PBE+U gives intermetallic EuCoAl in #62 a ΔEf of -0.09 eV per atom.